DFT results

Ru [#225], in hydrostatic tension by r2SCAN meta-GGA (remark: run without spin, though a magnetic state lies lower at the highest stress; past the first instability in r2SCAN) → shortest Ru-Ru distance (among the unstrained crystal's neighbours, at the highest stress) 3.05 Å, longest Ru-Ru distance (among the unstrained crystal's neighbours, at the highest stress) 3.05 Å